DFT results

WTe₇S₁₆ [R3̄m]
functional: HSE06+D3
max. atomic moment: 0.13 Bohr magnetons
net magnetization: 0.01 T

PuRuB2 [Pnma]
functional: r²SCAN
max. atomic moment: 4.20 Bohr magnetons
net magnetization: 1.00 T
spin polarization ratio at the Fermi energy (absolute value): 65 %
E(lowest non-FM order) − E(FM): 13 meV per magnetic atom

Ni3In [Pm-3m]
functional: r²SCAN
max. atomic moment: 0.37 Bohr magnetons
net magnetization: 0.22 T
spin polarization ratio at the Fermi energy (absolute value): 64 %
E(lowest non-FM order) − E(FM): 26 meV per magnetic atom

Mo₆Co₇ [R3̄m]
functional: r²SCAN
remark: the magnetic order is undecided
max. atomic moment: 1.91 Bohr magnetons
net magnetization: 0.81 T
spin polarization ratio at the Fermi energy (absolute value): 13 %
E(lowest non-FM order) − E(FM): 3 meV per magnetic atom

Gd6NiTe2 [P-62m]
functional: r²SCAN
max. atomic moment: 7.48 Bohr magnetons
net magnetization: 2.25 T
spin polarization ratio at the Fermi energy (absolute value): 12 %
E(lowest non-FM order) − E(FM): 31 meV per magnetic atom

La₅Ir₂O₁₂ [C2/m]
functional: r²SCAN
max. atomic moment: 0.60 Bohr magnetons
net magnetization: 0.00 T
E(lowest non-FM order) − E(FM): -31 meV per magnetic atom

Zr₂Zn₃Ga [R3̄m]
functional: r²SCAN
max. atomic moment: 0.57 Bohr magnetons
net magnetization: 0.00 T
spin polarization ratio at the Fermi energy (absolute value): 0.00 %
E(lowest non-FM order) − E(FM): -17 meV per magnetic atom

Hf₄NiGa [P4/mcc]
functional: r²SCAN
remark: the magnetic order is undecided
max. atomic moment: 0.06 Bohr magnetons
net magnetization: 0.05 T
spin polarization ratio at the Fermi energy (absolute value): 2 %
E(lowest non-FM order) − E(FM): 2 meV per magnetic atom